| crystal | symmetry | case | method | median group velocity of heat-carrying phonons along the direction of lowest thermal conductivity [km s⁻¹] |
|---|---|---|---|---|
| Ca6Co(CN2)2N3 | P21212 | T = 300 K | DFT (r2SCAN) | 2.1 |